DFT results

α-quartz SiO₂ in P3₂21, #154, C dopant on a Si site (C_Si), charge +1, spin 1/2, about C1 symmetry, nucleus: Si with 4 O at 1.61 to 1.62 Å, 4.15 Å from the atom with the most spin by PBEsol on HSE06 geometries (remark: the isotropic part lacks core polarization) -> isotropic ²⁹Si hyperfine coupling a -0.36 MHz, axial ²⁹Si hyperfine coupling b (A∥ = a + 2b) -0.36 MHz
hydroxylated monoclinic ZrO2(-111), with 4.5 bridging OH per nm², bis(ethylcyclopentadienyl)ruthenium adsorbed on a full inhibitor layer of (dimethylamino)trimethylsilane (bound by SiMe3(NMe2) + H* → SiC3H9* + C2H7N; 3.0 per nm²), less one molecule per cell,, 1.33 nm² cell, gas at 10 Pa by transition-state theory on optB88-vdW//r²SCAN+rVV10 (remark: not checked against measurements; with estimated vibrations) -> log10 of the equilibrium fractional coverage by the intact molecule, ignoring reactions (250 °C) -3.6
cubic GaAs, Sr dopant on a Ga site (Sr_Ga), charge state -1, off-center Sr, free-carrier scattering neglected, defect concentration 1×10²⁰ cm⁻³, 300 K, RTA by r²SCAN + T-matrix and Boltzmann transport (remark: this method missed its lab check on dopants that give free carriers; the defect's scattering is probably a little low; rough, as an atom is too loosely held to be harmonic) -> phonon frequency (below which 50% of the heat is carried) 2.4 THz, phonon mean free path (below which 50% of the heat is carried) 66 nm
C dangling bond (backed by three Si) with added H near the interface of nitrided SiO2 on the polar faces of 4H-SiC, 1.0 Å into the 4H-SiC from interface 2, the C face, (000-1), of 4H-SiC against nitrided SiO2 by HSE (remark: one site in one model; a lower structure may be missing; this method missed its lab check) -> binding energy (positive if bound) relative to a free H atom (charge 0 before and after) 4.32 eV, binding energy (positive if bound) relative to a free H atom (Fermi level at the VBM of 4H-SiC) 4.32 eV, binding energy (positive if bound) relative to a free H atom (Fermi level at mid-gap of 4H-SiC) 4.32 eV, binding energy (positive if bound) relative to a free H atom (Fermi level at the CBM of 4H-SiC) 2.89 eV
the gas-phase dissociative ionization e⁻ + MoF3Cl2 → MoF2Cl2⁺ + F + 2 e⁻ by PBE0-D3(BJ)//ωB97X-D3(BJ) (remark: not checked against measurements) -> thermochemical threshold energy at 0 K 12.65 eV
the reaction Rh(acac)* + H* → Rh* + Hacac* on Rh(211), Hacac: acetylacetone (enol), acac: acetylacetonate by r²SCAN+rVV10//rev-vdW-DF2 (remark: the same calculation in rev-vdW-DF2 missed its lab check; the saddle is only one stage's, and another may be higher; DFT didn't follow the whole path; the slab's lower magnetic state isn't used) -> activation barrier from the separately adsorbed reactants 1.16 eV
interstitial N₂ in amorphous Ga-Zn-O (Ga:Zn = 2:1), charge 0, as an N2 molecule, with N bonded to Zn at 2.32 Å, and N bonded to Zn at 2.35 Å, Zn at 2.45 Å by r²SCAN (remark: a learned potential made the glass) -> N-N bond length 1.098 Å, highest harmonic wavenumber of the defect's atoms, with the host held 2326 cm-1, mean Bader charge of that N -0.06 e
individual Pd atom on a free-standing 1H-MoSe₂ monolayer in which O occupies one Se site of the upper Se plane by rev-vdW-DF2 on r²SCAN+rVV10 geometries (remark: the same calculation in r2SCAN+rVV10 missed its lab check) -> binding energy (at its deepest site, against the free atom, positive if bound) 2.19 eV, energy relative to the free atom (at the transition state for passing through) 0.98 eV, energy relative to an adatom on the pristine sheet (at its deepest site) -0.02 eV, energy relative to an adatom on the pristine sheet (at the transition state for passing through) 3.15 eV
a Si dangling bond (backed by three N) near the interface of Si3N4 on the polar faces of Al0.25Ga0.75N, 5.1 Å into the amorphous Si3N4 from interface 2, the N face, (000-1), of Al0.25Ga0.75N against Si3N4, total charge 0, reaction: Si• + HF → Si-F + H by HISS (remark: one path at one site in one model; the start was held apart, and is no minimum; the path dips below its start; not checked against measurements) -> reaction energy (final less initial state) -0.43 eV
wurtzite GaN in P6₃mc, #186, Sb dopant on a Ga site (Sb_Ga), charge +2, atom: N with 1 Sb at 1.99 Å and 3 Ga at 2.01 to 2.02 Å, 2.0 Å from the defect by HSE06 ΔSCF on r²SCAN geometries (remark: such values missed their lab check) -> core-level N 1s binding-energy shift (relative to the perfect crystal) 1.70 eV
interstitial O in amorphous InGaZnO4 (cooled at 3 K/ps), at a site where it rests at charge 0 as a peroxide ion, with O bonded to Ga at 1.98 Å, In at 2.13 Å, and O bonded to Zn at 2.01 Å, In at 2.23 Å by r²SCAN (remark: a learned potential made the glass; not checked against measurements, and a related check on crystals missed; a single hole may be bound too weakly; one site in one model) -> transition level below conduction band (0/-1) 0.86 eV, transition level below conduction band (-1/-2) 0.81 eV, transition level above valence band (0/-1) 0.69 eV, transition level above valence band (-1/-2) 0.74 eV
gas-phase reaction CHCCHCCCHCHO → CHCCHCCCHCO + H by a collision-limit estimate on r²SCAN-D4//PBE0-D3(BJ) with Lindemann falloff (remark: not checked against measurements) -> log10 of an upper bound on the rate constant in s⁻¹ (300 °C, in 100 Pa of N2) -9.6
the aqueous cleavage of the Si-N bond of Si(SiH3)(NH2)2-NHSiH3 (a cluster model of silicon-rich nitride) by HF2⁻, 3 further explicit waters, etchant at 1 mol/L, associative path by PBE0-D3(BJ)/SMD//B3LYP-D4 (remark: this method missed its lab check; probably overstates the barrier, as another protonated group would leave first; ωB97M-V's Si-N barriers are far below those from measured etch rates) -> Gibbs energy barrier at 25 °C (largest rise from the reactants or any minimum reached first) 73.9 kJ/mol, log10 of the Eyring rate per bond in s⁻¹ (25 °C, 1 mol/L of etchant) -0.2
Si in place of one Mo atom 3.1 Å below the Si-terminated tetragonal MoSi2(112) surface by r²SCAN+rVV10 on rescaled rev-vdW-DF2 geometries (remark: the same calculation in rev-vdW-DF2 missed its lab check on pure metals) -> substitution energy (Si taken from solid Si, Mo returned to solid Mo) 3.81 eV, segregation energy (from the like site 5.0 Å deep, negative if this site is favored) -0.82 eV
Cu in Fm3̄m, #225, coherent twin boundary on (111), 2% biaxial tensile strain in the plane by PBEsol on r²SCAN geometries (remark: not checked against measurements) -> fault energy 26.6 mJ/m²
Cu substituting for Rh at the Σ5 (310)[001] symmetric tilt grain boundary in CsCl-type RhAl, substituting on the most compressed Rh site, one solute atom per 0.84 nm² by r²SCAN (remark: not checked against measurements) -> segregation energy from a substitutional site in bulk RhAl (negative if bound) -0.19 eV